Formula; Symmetry; Case; Functional; Remark; Result
ScLa₃O; Pm-3m; -; PBEsol; -; mean density of states in a window of roughly ±0.4 eV centred on E_F 0.992 states/eV per atom
PbSc; P2₁/m; -; r²SCAN; -; mean density of states in a window of roughly ±0.4 eV centred on E_F 0.593 states/eV per atom
ordered Hf₀.₅Zr₀.₅V₅; C2/m; -0.8% (001) biaxial strain; LDA; -; mean density of states in a window of roughly ±0.4 eV centred on E_F 1.649 states/eV per atom
WZnSe₄; C2/c; pressurized to 3 GPa; LDA; -; mean density of states in a window of roughly ±0.4 eV centred on E_F 0.375 states/eV per atom
RuNiNb₄; P2/m; -; r²SCAN; -; "mean density of states in a window of roughly ±0.4 eV centred on E_F 1.025 states/eV per atom; max. Γ phonon freq. (computed cell) 242.7 1/cm"
RuHf₂; P4/mmm; -; LDA; -; mean density of states in a window of roughly ±0.4 eV centred on E_F 0.736 states/eV per atom
Y2GaSi; Pm; -; HSE12s; -; "mean density of states in a window of roughly ±0.4 eV centred on E_F 0.520 states/eV per atom; max. Γ phonon freq. (computed cell) 305.9 1/cm; energy of mixing ΔE_mix (reference states: YGa and YSi, both in space group Cmcm) -24.11 meV atom⁻¹"
Fe₄LaCa₃C₄; I4mm; -; HSE06; -; mean density of states in a window of roughly ±0.4 eV centred on E_F 0.350 states/eV per atom
ordered SnS₀.₅Se₁.₂₅Te₀.₂₅; P3m1; -; rVV10; -; "mean density of states in a window of roughly ±0.4 eV centred on E_F 0.244 states/eV per atom; Voigt–Reuss–Hill shear modulus 14.51 GPa; modulus of elasticity (Hill average) 38.00 GPa; elastic tensor component C11 82.28 GPa; elastic tensor component C12 31.66 GPa; elastic tensor component C13 20.07 GPa"
Zn₆Pd₃Ti₂Zr; Imm2; -; TM; -; mean density of states in a window of roughly ±0.4 eV centred on E_F 0.469 states/eV per atom
α-Ti; P63/mmc; -; r2SCAN-L; -; mean density of states in a window of roughly ±0.4 eV centred on E_F 1.266 states/eV per atom
ordered LaW₂Si₀.₅Ge₁.₅C; I4mm; +1.6% [110] uniaxial strain, lateral dimensions fixed; r²SCAN; -; "mean density of states in a window of roughly ±0.4 eV centred on E_F 0.407 states/eV per atom; strain energy E_s 5.342 meV atom⁻¹; applied uniaxial stress (σ > 0 for tension) 6.230 GPa"
In₃Cd₂NaBa₆; Immm; under biaxial strain of +2% in the (010) plane, other dimensions fixed; HSE06; -; "mean density of states in a window of roughly ±0.4 eV centred on E_F 0.733 states/eV per atom; strain energy E_s 4.456 meV atom⁻¹; mean biaxial stress (tension positive) 0.810 GPa"
Ta₃C₂As; P6₃/mmc; -; PBEsol; -; "mean density of states in a window of roughly ±0.4 eV centred on E_F 0.426 states/eV per atom; Voigt–Reuss–Hill shear modulus 146.7 GPa; modulus of elasticity (Hill average) 370.4 GPa; elastic tensor component C11 418.0 GPa; elastic tensor component C12 125.6 GPa; elastic tensor component C13 212.6 GPa"
ordered TiMoS₂.₅Se₁.₅; P3m1; shear strain of +2.25% between the [11-20] and [1-100] directions; optB88-vdW; -; mean density of states in a window of roughly ±0.4 eV centred on E_F 0.287 states/eV per atom
TiTeSe; Cm; -; rVV10; -; "mean density of states in a window of roughly ±0.4 eV centred on E_F 0.500 states/eV per atom; max. Γ phonon freq. (computed cell) 266.5 1/cm; energy of mixing ΔE_mix (reference states: TiTe₂ and TiSe₂, both in space group P-3m1) 7.955 meV atom⁻¹"
WSi2; Fmmm; -; r²SCAN; -; mean density of states in a window of roughly ±0.4 eV centred on E_F 0.100 states/eV per atom
Pd₄VTa₃; I4mm; -; r²SCAN; -; "mean density of states in a window of roughly ±0.4 eV centred on E_F 0.732 states/eV per atom; max. Γ phonon freq. (computed cell) 229.5 1/cm; energy of mixing ΔE_mix (reference states: TaPd and VPd, both in space group P4/nmm) 19.48 meV atom⁻¹"
Ag₄HfMg; Cmmm; -; r2SCAN+SOC; -; mean density of states in a window of roughly ±0.4 eV centred on E_F 0.364 states/eV per atom
AlMo₂; P-3m1; -; LAK; -; mean density of states in a window of roughly ±0.4 eV centred on E_F 0.453 states/eV per atom
Sn₂S₃; C2/m; -; LDA; -; mean density of states in a window of roughly ±0.4 eV centred on E_F 0.348 states/eV per atom
Al₉RhMoW; P312; -; LDA; -; mean density of states in a window of roughly ±0.4 eV centred on E_F 0.352 states/eV per atom
Pt10InGa; C2/m; -; r²SCAN; -; "mean density of states in a window of roughly ±0.4 eV centred on E_F 0.783 states/eV per atom; max. Γ phonon freq. (computed cell) 198.5 1/cm; energy of mixing ΔE_mix (reference states: Pt₅In and Pt₅Ga, both in space group Cmmm) 7.391 meV atom⁻¹"
Ag₄Ni; I4/m; -; mBEEF; -; mean density of states in a window of roughly ±0.4 eV centred on E_F 0.596 states/eV per atom
RuIrSr₄; P4/mmm; -; OFR2; -; mean density of states in a window of roughly ±0.4 eV centred on E_F 0.810 states/eV per atom
PdHf₃; P4/mmm; -; PBEsol; -; "mean density of states in a window of roughly ±0.4 eV centred on E_F 0.904 states/eV per atom; max. Γ phonon freq. (computed cell) 159.5 1/cm"
Al₄Ir₅RuMo₂; I4/mmm; -0.8% strain applied along the [100] axis; r2SCAN+SOC; -; mean density of states in a window of roughly ±0.4 eV centred on E_F 0.293 states/eV per atom
Mn₂VTa₃Ti₄; Amm2; -; HSE06; doubtful: it relaxed to a cell whose proportions differ from the given one's by over 8%; "mean density of states in a window of roughly ±0.4 eV centred on E_F 0.663 states/eV per atom; energy of mixing ΔE_mix (reference states: Ti₂V₂Mn and Ti₂Ta₂Mn, both in space group I4/mmm) 47.91 meV atom⁻¹"
GaIn₂Fe₆Ti₃; Immm; -; PBEsol; -; "mean density of states in a window of roughly ±0.4 eV centred on E_F 0.920 states/eV per atom; spin polarisation near the Fermi level -54.65 %; Voigt–Reuss–Hill shear modulus 96.67 GPa; modulus of elasticity (Hill average) 248.5 GPa; max. Γ phonon freq. (computed cell) 281.0 1/cm; maximum spin magnetic moment on a single atom 0.633 μB"
ordered Zr₀.₂₅Ti₀.₇₅Se₂; R-3m; -; LDA; -; mean density of states in a window of roughly ±0.4 eV centred on E_F 0.307 states/eV per atom
RuTi2; I4/mmm; -; HSE06; -; "mean density of states in a window of roughly ±0.4 eV centred on E_F 0.718 states/eV per atom; max. Γ phonon freq. (computed cell) 362.9 1/cm"
BiY₆O₁₂; R-3; under biaxial strain of -4.5% in the (11-20) plane, other dimensions fixed; vdW-DF2; -; mean density of states in a window of roughly ±0.4 eV centred on E_F 0.488 states/eV per atom